DFT results

Formula	Space group	Method	Result
Hg2P2Se6	P-1	rev-vdW-DF2	heat of formation -0.09 eV per atom
SrCaAs2	P-62m	r²SCAN, of the electrons alone, at long wavelengths	refractive index anisotropy (Δn) 0.786; n 2.776